Simulation summary

| formula | symmetry | functional | cohesive energy correction ΔE_coh from diffusion quantum Monte Carlo [eV per atom] |
|---|---|---|---|
| ScYO3 | R3c, rhombohedral | diffusion Monte Carlo on cohesion (with LDA's fixed nodes, against r²SCAN) | -0.06 |
| B2S2O9 | C2 | diffusion Monte Carlo on cohesion (with LDA's fixed nodes, against r²SCAN+rVV10) | -0.19 |
| isokite (CaMgPO4F) | - | diffusion Monte Carlo on cohesion (with LDA's fixed nodes, against r²SCAN) | -0.07 |
| Be23Si5N22 | Pmm2, orthorhombic | diffusion Monte Carlo on cohesion (with LDA's fixed nodes, against r²SCAN) | -0.17 |
| ScMg4PS4 | I4/m, tetragonal | diffusion Monte Carlo on cohesion (with LDA's fixed nodes, against r²SCAN) | -0.10 |
| beta-BeO | - | diffusion Monte Carlo on cohesion (with LDA's fixed nodes, against r²SCAN) | -0.20 |
| NaSbF6 | R-3, rhombohedral | diffusion Monte Carlo on cohesion (with LDA's fixed nodes, against r²SCAN+rVV10) | 0.04 |
| AlScCO | R-3m, rhombohedral | diffusion Monte Carlo on cohesion (with LDA's fixed nodes, against r²SCAN) | -0.02 |
| SbO2F | P2_1/c, monoclinic | diffusion Monte Carlo on cohesion (with LDA's fixed nodes, against r²SCAN) | 0.13 |
| BaC3P3O9NH10 | P-1 | diffusion Monte Carlo on cohesion (with LDA's fixed nodes, against r²SCAN) | 0.00 |
| Zr(HPO4)F2 | P-1 | diffusion Monte Carlo on cohesion (with LDA's fixed nodes, against r²SCAN+rVV10) | -0.12 |
| CaC2-II | C2/c, monoclinic | diffusion Monte Carlo on cohesion (with LDA's fixed nodes, against r²SCAN+rVV10) | -0.14 |
| CaBr2O6 | P-3, trigonal | diffusion Monte Carlo on cohesion (with LDA's fixed nodes, against r²SCAN+rVV10) | -0.27 |
| Zr3Ba2S8 | C2/m, monoclinic | diffusion Monte Carlo on cohesion (with LDA's fixed nodes, against r²SCAN+rVV10) | -0.11 |
| CaBe4CN2 | R-3m | diffusion Monte Carlo on cohesion (with LDA's fixed nodes, against r²SCAN) | -0.25 |
| wurtzite AlN | P6_3mc, hexagonal | diffusion Monte Carlo on cohesion (with LDA's fixed nodes, against r²SCAN) | 0.01 |
| NaLiB4O7 | Fdd2 | diffusion Monte Carlo on cohesion (with LDA's fixed nodes, against r²SCAN) | -0.03 |
| α-BeSO4 | - | diffusion Monte Carlo on cohesion (with LDA's fixed nodes, against r²SCAN+rVV10) | -0.20 |
| Br3F5 | Cm | diffusion Monte Carlo on cohesion (with LDA's fixed nodes, against r²SCAN+rVV10) | -0.24 |
| Mg3(BO3)2 | Pnnm | diffusion Monte Carlo on cohesion (with LDA's fixed nodes, against r²SCAN) | -0.09 |
| Sc2Be2C2S | P63/mmc | diffusion Monte Carlo on cohesion (with LDA's fixed nodes, against r²SCAN) | -0.21 |
| Cs2SiF6 | Fm-3m, cubic | diffusion Monte Carlo on cohesion (with LDA's fixed nodes, against r²SCAN) | 0.01 |
| ZrBaN2 | P4/nmm, tetragonal | diffusion Monte Carlo on cohesion (with LDA's fixed nodes, against r²SCAN) | 0.09 |
| Sb2O5 | C2/c | diffusion Monte Carlo on cohesion (with LDA's fixed nodes, against r²SCAN+rVV10) | -0.08 |
| r-BS | R-3m, rhombohedral | diffusion Monte Carlo on cohesion (with LDA's fixed nodes, against r²SCAN+rVV10) | -0.25 |